DFT results

compound; space group; system; functional; remark; result
Ru2AlSi2; No. 164; -; hybrid DFT (HSE06); -; energy of formation -0.52 eV/atom
L10 NiPt; -; -; DFT (r2SCAN); -; volume 13.1 Å³/atom
InGa3AsBi3; No. 38; (001) plane strained biaxially by +0.5%; DFT (r2SCAN); -; volume 31.2 Å³/atom
ScZr2Al; I4/mmm; -; DFT (PBEsol); without LO-TO splitting; top optical phonon 258 cm-1
ordered In0.8Al0.2P0.8Sb0.2; No. 44; [010] axis strained uniaxially by +0.75%; DFT (PBEsol); without LO-TO splitting; top optical phonon 382 cm-1
3C-SiC; -; +4.5% (111) biaxial strain, out-of-plane dimension fixed; LAK; -; "energy relative to the unstrained cell 72.00 meV/atom; mean in-plane stress, positive in tension 22.54 GPa"
BaCaPI; R3m; -; DFT (PBEsol); -; bulk modulus 32 GPa
Cu2ZnHfS4; No. 121; (001) plane strained biaxially by +1.6%; DFT (r2SCAN); -; volume 19.9 Å³/atom